Calculations on TaHfS2Se2 [P-6m2] with rev-vdW-DF2 yield a D_calc of 7.344 g/cm³, a mean nearest-neighbour distance of 2.582 Å, a lattice parameter a of 3.471 Å, a unit-cell parameter c of 12.60 Å and an average of the 6 shortest interatomic distances from the Hf site of 2.648 Å.